Calculated properties

a shorted capacitor of tetragonal (P4mm) PbTiO3 (001) between Pt(001) electrodes (21 cation planes thick, ending in TiO2, fcc Pt strained to fit the film, abrupt single-domain model, planes counted from the interface that the polarization points away from) was studied in r²SCAN+rVV10 (remark: not checked against measurements), where its out-of-plane polar cation–anion displacement in cation layer 19 equals 0.33 angstrom, its out-of-plane polar cation–anion displacement in cation layer 20 equals 0.40 angstrom and its out-of-plane polar cation–anion displacement in cation layer 21 equals 0.41 angstrom.